Computed values

With r2SCAN-D4//ωB97X-D3(BJ), we obtain for O⁻ formation from gaseous CoO(OH) by electron-induced ion-pair dissociation, leaving Co(OH)⁺ (remark: not checked against measurements) a thermodynamic threshold (T = 0 K) of 11.52 eV.

Calculations on the gas-phase ion-pair formation e⁻ + Ta(NMe2)2 → Ta(NMe2)⁺ + NMe2⁻ + e⁻ with ωB97M-V//ωB97X-D3(BJ) (remark: not checked against measurements; a ground state's spin is unsure) yield a thermodynamic threshold (T = 0 K) of 10.07 eV.

Calculations on F⁻ formation from gaseous TiHF₂ by electron-induced ion-pair dissociation, leaving TiHF⁺ with PBE0-D3(BJ)//ωB97X-D3(BJ) (remark: not checked against measurements) yield a thermodynamic threshold (T = 0 K) of 10.67 eV.

Calculations on the O-loss channel forming GaBr⁻ in DEA to gaseous GaOBr with PBE0-D3(BJ)//ωB97X-D3(BJ) (remark: not checked against measurements) yield a thermodynamic threshold (T = 0 K) of 2.60 eV.